Calculated properties

crystal & system & method & remark & domain-wall motion barrier without the defect, for the same wall area [eV] \\
\hline
cerium substituted on the hafnium site at the 180° domain wall on (010) in ferroelectric Pca2_1 Hf$_{0.5}$Zr$_{0.5}$O$_2$ & same tetragonal pattern in both domains, no polar-layer offset, cation species alternating by plane along [001], defect charge 0, site (0, 0, 0) of the nonpolar parent cell, wall area per defect 53 Å², wall moving by the shift-inside path (O stays within its cation tetrahedron) & r2SCAN on r2SCAN+rVV10 geometries & not checked against measurements & 0.158 \\